First-principles data

Ni4SiGe3 [P21/m]; PET-OMat-S (machine-learned potential); incompressibility 140 GPa
CsYHgSe$_3$ [#63], (110) facet, 4.1 Å film; r2SCAN; IP 5.06 eV
InGaAs2 [P3m1], (11-20) surface, 4.1 Å film; HSE06; calculated smallest direct gap 2.445 eV [experiment: bulk Ga0.5In0.5As (alloy, F-43m): band gap 0.81 eV]
TaMo$_4$, (0001) thin film, about 14 Å thick ({111} on the underlying cubic axes), with Re for the outermost Mo; PBE (remark: doubtful); density of states within about 0.2 eV of the Fermi energy 0.702 states/eV per atom
GaAl4P4As [Cm], neutral Al vacancy (site 4 of 4), 30-atom cell, from the pure elements; SevenNet-0 (machine-learned potential); ΔE$_f$ 3.08 eV
Sn$_2$GeSe$_6$ [#162]; SevenNet-0+D3(BJ) (machine-learned potential); E$_{form}$ -0.36 eV per atom
AlIn3Sb2As2 [Cmm2]; PBEsol; volume per atom 29.9 A^3/atom
copper(I) antimonide, (100) thin film, about 9 Å thick, with Ag for the outermost Cu; PBE; WF 4.34 eV